DFT results

[transition-state theory on rev-vdW-DF2//r2SCAN+rVV10] H-covered Si(110), reaction CH3(g) + H* → CH4(g) (abstraction by a radical) at a surface Si atom, 1.25 nm² cell (remark: r2SCAN+rVV10 missed its lab check on barriers): log_10 r for barrier crossing from the gas phase (r in s⁻¹ per unoccupied site, p = 1 Torr, T = 400 °C) = 4.7, log_10 r for barrier crossing from the gas phase (r in s⁻¹ per unoccupied site, p = 1 Torr, T = 600 °C) = 4.7, log_10 r for barrier crossing from the gas phase (r in s⁻¹ per unoccupied site, p = 1 Torr, T = 800 °C) = 4.7, log_10 r for barrier crossing from the gas phase (r in s⁻¹ per unoccupied site, p = 1 Torr, T = 1000 °C) = 4.7
[transition-state theory on r2SCAN+rVV10] amorphous SiO2 with an OH coverage of 4.1 nm⁻², etch step (*O)3Si(OH) + HCl(g) → (*O)2SiCl(OH) + *OH (HCl breaking the Si-O back bond), 1.45 nm² cell, Si site starting with 1.59, 1.61, 1.64 and 1.65 Å bonds to O (remark: this method missed its lab check on barriers; one patch of a glass that a learned potential made; one site of one small amorphous model; the surface is metastable, as it has a lower form): log10 of the pseudo-first-order rate constant in s⁻¹ per free site, from the gas at 1 Torr and 25 °C = -11.7, log10 of the pseudo-first-order rate constant in s⁻¹ per free site, from the gas at 1 Torr and 250 °C = -5.8, log10 of the pseudo-first-order rate constant in s⁻¹ per free site, from the gas at 1 Torr and 600 °C = -2.6, log10 of the rate constant (s⁻¹) from the adsorbed state at 25 °C = -9.8, log10 of the rate constant (s⁻¹) from the adsorbed state at 250 °C = -0.4, log10 of the rate constant (s⁻¹) from the adsorbed state at 600 °C = 4.6